DFT results

According to harmonic transition-state theory on r²SCAN+rVV10//rev-vdW-DF2, the reaction AlH3Br* → AlH3* + Br* on Mo(110) (remark: the same calculation in rev-vdW-DF2 missed its lab check on barriers; a bond is so stretched that an adsorbate may be little more than its pieces; no saddle, as the path falls straight to the products; further bonds break past the saddle) has a 200 °C forward rate constant, log10(k/s⁻¹) of 11.5, a 300 °C forward rate constant, log10(k/s⁻¹) of 11.8 and a 400 °C forward rate constant, log10(k/s⁻¹) of 12.0.

According to RPBE, a single Cu adatom on Ta(110) with Mg in a quarter of its top layer (remark: the same calculation in r2SCAN+rVV10 missed its lab check on metal adatoms; the added element's arrangement is assumed) has a ΔE_ads from the free atom (negative = exothermic) of -3.259 eV.

According to PBEsol ΔSCF on r²SCAN+rVV10 geometries, an O atom (in C6H15O3Si; bonded to C and Si; accepting an H bond from O; one of 3 alike) of the adsorbed product of the step O-H* + Si(OEt)4 → O-Si(OEt)3* + EtOH on α-cristobalite SiO2(101) with 4.9 single silanols per nm² (coverage 0.61 per nm²) (remark: its lab check passed, but had no case like this; the product may have lower forms) has an O 1s core-electron binding energy (CEBE) from the adsorbate-free substrate's vacuum level on a scale anchored to one measured line of 538.22 eV and an O 1s chemical shift referenced to the substrate's own O 1s line of 0.28 eV.

At the harmonic transition-state theory on rev-vdW-DF2 level, the surface reaction CH2(ads) → CH(ads) + H(ads) on the Mo/N-terminated (001) plane of β-Mo2N (remark: this method missed its lab check on barriers) shows a 200 °C forward rate constant, log10(k/s⁻¹) of 12.5, a 300 °C forward rate constant, log10(k/s⁻¹) of 12.6, a 400 °C forward rate constant, log10(k/s⁻¹) of 12.6 and a log10 of the reverse rate coefficient in s⁻¹ per surface site at 300 °C, for unit coverages of the reacting species of 6.6.

According to HSE06 on r²SCAN geometries, an O atom (bonded to 1 In and 2 Ga at 1.81 to 2.15 Å) in InGaZnO4 with an amorphous structure (quenched sample no. 4, free of defects) (remark: such values missed their lab check; a learned potential made the glass) has a ¹⁷O QCC (C_Q) of 5.46 MHz.

At the r²SCAN level, a Zn atom (neighbours O at 1.91, 1.94, 1.97 and 2.05 Å; nearest metal Zn at 3.20 Å; 2.34 Å from the defect) at interstitial H (charge 0; as H on metal; nearest metals Zn at 1.7 Å, Ga at 2.0 Å, Zn at 2.3 Å, Ga at 2.5 Å and Ga at 3.4 Å) in amorphous 1:1:2 indium-gallium-zinc oxide (remark: a learned potential made the glass; the structure isn't a minimum in HSE06; the isotropic part lacks core polarization; this form is never the stable one in HSE06) shows a Fermi contact term a_iso for ⁶⁷Zn of -11.0 MHz, a ⁶⁷Zn hyperfine coupling A_xx (smallest-magnitude principal value) of -10.5 MHz, a ⁶⁷Zn hyperfine principal value (intermediate in magnitude) of -10.7 MHz and a principal ⁶⁷Zn HFCC (largest in magnitude) of -11.8 MHz.

According to r²SCAN, an O atom (bonded to 3 In and 1 Ga; 2.41 Å from the defect) at interstitial H (charge -1; as H on metal; nearest metals In at 1.8 Å, In at 2.2 Å, Ga at 2.3 Å, In at 2.6 Å and Ga at 3.5 Å) in a-In-Ga-O (cation ratio In:Ga = 2:1) (remark: not checked against measurements; a learned potential made the glass; usually not the lowest form at this charge; without the cell's charged background, about 0.2 eV higher per unit of positive charge; with the core hole its sign may differ) has a ΔE_B(O 1s, initial state) with respect to the pristine-film O average of 0.20 eV and a ΔE_B(O 1s, initial state) with respect to the same site in the defect-free cell of -0.10 eV.

At the r²SCAN+rVV10 on rescaled r²SCAN geometries level, I trapped at a vacancy of Al in CuAl2 (I4/mcm) (I next to 4 Cu and 11 Al, including the vacancy's formation, I taken from HI with release of H2, removed Al referred to the pure element) (remark: not checked against measurements) shows a dissolution energy neglecting zero-point vibrations of 2.61 eV and a ΔE_sol (with r2SCAN ZPE correction) of 2.63 eV.

At the ωB97X-D3(BJ) level, gaseous SiClBr3⁻ (doublet, anion of: tribromochlorosilane) shows a distance between Si and Cl of 2.101 angstrom, a shortest center-to-ligand Si-Br distance of 2.277 angstrom, a maximum centre-to-ligand Si–Br distance of 2.428 angstrom, a Br-Si-Br bond angle (min.) of 99 degrees, a maximum Br-Si-Br angle of 152 degrees and a smallest angle between Si–Br and Si–Cl bonds at the same Si atom of 98 degrees.

According to PBE0-D3(BJ)//ωB97X-D3(BJ), the gas-phase electron-impact dissociative ionization Nb(OH)4 + e⁻ → OH⁺ + Nb(OH)3 + 2e⁻ (remark: not checked against measurements; a ground state's spin is unsure) has an E_th (thermochemical, 0 K) of 17.53 eV.

At the optB88-vdW//r²SCAN+rVV10 level, the reaction MoO2Cl2 → MoO2Cl* + Cl* on clean TiC(100) surface (1.21 nm² surface unit cell) (remark: r2SCAN+rVV10 missed its lab check on barriers; the saddle may be that of another motion) shows an activation barrier from the adsorbed state of 1.05 eV and a TS energy relative to separated reactants of -2.34 eV.

At the LC-ωPBE-D3(BJ)/SMD//B3LYP-D4 with no outer waters level, the aqueous conversion of [CeF(OH)(H2O)6]²⁺ (square antiprismatic, singlet) to [CeF(OH)(H2O)5]²⁺ (capped trigonal prismatic, singlet) (water in the balanced reaction taken as liquid) (remark: not checked against measurements) shows a standard Gibbs free energy change at 25 °C of -6.0 kJ mol⁻¹.

According to r²SCAN, wurtzite Al0.67Sc0.33N with La on 16.7% of the cation sites ((0001) film at -1% biaxial strain, one quasi-random Al24Sc16La8N48 cell) (remark: not checked against measurements) has a stiffened longitudinal acoustic velocity along c of 7.46 km/s.

At the B3LYP-D4/C-PCM level, the third intermediate in the aqueous cleavage of the Si-O bond of SiF3-OGe(OH)3 (a cluster model of SiGe's oxide) by HF (3 further explicit waters, etchant at 1 mol/L, associative path; at this point: adduct) shows a Si-O bond distance (bond to the leaving group) of 1.871 angstrom.

According to r²SCAN+rVV10, the band of the O-H stretch of OH bonded to Hf (one mode per cell) at the reacting site after the step O-HfCl3* + H2O → O-HfCl2(OH)* + HCl (earlier: HfCl4 binds at O-H and loses Cl as HCl) on OH-terminated α-Al2O3(0001) with 15.3 bridging OH nm⁻² (1.4 nm² supercell) (remark: the product may have lower forms) has a d_avg of the bonds involved in the stretching mode of 0.960 angstrom and a Cartesian IFC between the bonded atoms in the bond direction of 50.9 eV/Å².

According to B2GP-PLYP-D3(BJ)//ωB97X-D3(BJ), the fragmentation of an isolated SnCl2(NH2) molecule into SnCl2⁻ and NH2 upon electron attachment (remark: not checked against measurements) has an E_th (thermochemical, 0 K) of -0.38 eV.

At the ωB97M-V//ωB97X-D3(BJ) level, gaseous [LiF]2 (name: lithium fluoride dimer) shows a F(2p) character of the hole left by vertical ionisation of 99 % and an RMS radius of the orbital vacated by vertical ionization of 1.5 angstrom.

At the r²SCAN on HSE06 geometries level, Si replacing Ga complexed with a Ga vacancy defect in wurtzite GaN (charge +1, spin 3/2, about C1 symmetry, nucleus: Si with 4 N at 1.71 to 1.81 Å, part of the defect, 5.15 Å from the atom with the most spin) (remark: a state with opposed spins is lower; the ground state is unsure; the isotropic part lacks core polarization) shows an isotropic HFCC of ²⁹Si of 2.04 MHz and an A_dip(²⁹Si) (A∥ = A_iso + 2A_dip) of -0.10 MHz.

At the HSE level, near-interface W_Ga plus F in an a-Al2O3/a-InGaZnO4 stack (depth in a-InGaZnO4 = 6.7 Å, relative to interface 1) (remark: one site in one model; includes a wider rearrangement of the stack; not checked against measurements) shows a binding energy (positive if bound) relative to interstitial F 6.3 Å into the amorphous InGaZnO4, Fermi level at the VBM of amorphous InGaZnO4 of -2.33 eV, a binding energy (positive if bound) relative to interstitial F 6.3 Å into the amorphous InGaZnO4, Fermi level at mid-gap of amorphous InGaZnO4 of 0.29 eV and a binding energy (positive if bound) relative to interstitial F 6.3 Å into the amorphous InGaZnO4, Fermi level at the CBM of amorphous InGaZnO4 of 0.42 eV.

According to rev-vdW-DF2, dissociation of adsorbed Ni(CH2CHCH2) into adsorbed Ni(CH2CHCH) and an adsorbed H atom on Ni-terminated δ-Ni2Si(100) (axes b < a < c) has a r(C···H) of the scissile bond in the transition structure of 1.80 angstrom, a transition-state imaginary-mode wavenumber with immobile slab atoms, sign dropped of 767 cm-1, a total net Bader charge of the adsorbed species in the TS geometry of -0.46 e and a change in forward activation energy on including zero-point energy of -0.15 eV.

According to PBE0-D3(BJ)/SMD//B3LYP-D4 with no outer waters, the aqueous conversion of [Zn(HS)(H2O)4]⁺ (distorted trigonal bipyramidal, singlet) to [Zn(HS)(H2O)5]⁺ (octahedral, singlet) (balanced by liquid water; ligand, in any protonation state: sulfide) (remark: not checked against measurements) has a standard Gibbs free energy change at 25 °C of 12.9 kJ mol⁻¹.

At the r²SCAN (VASP) level, Bi on Ge's site at the intrinsic stacking fault on (111) in Ge (Fd-3m) (charge 0, with its carrier, as in a heavily doped crystal, relative to its site in the bulk) (remark: not checked against measurements) shows a relative energy of the site with local hexagonal stacking at a distance of 0.4 Å from the middle of the fault of -0.108 eV, a relative energy of the site with local hexagonal stacking at a distance of 2.9 Å from the middle of the fault of -0.062 eV, a segregation energy in a cubic-stacked layer 3.7 Å from the fault centre of -0.054 eV and a segregation energy in a cubic-stacked layer 10.3 Å from the fault centre of -0.005 eV.

According to B3LYP-D4/C-PCM with no outer waters, the [VO2F3]²⁻ anion in water (singlet trigonal-bipyramidal complex) has a highest harmonic vibrational frequency of 957 cm-1.

According to r²SCAN, ZrO2:Ta,N (antipolar Pbca, Ta = 12.5% of cations, N = 6.25% of anions) (zero external stress, random alloy modelled by one Zr28Ta4O60N4 SQS) (remark: not checked against measurements) has a shortest pseudocubic lattice parameter of 5.024 angstrom, a pseudocubic lattice parameter b_pc, with a_pc ≤ b_pc ≤ c_pc of 5.088 angstrom and a pseudocubic long-axis length of 5.250 angstrom.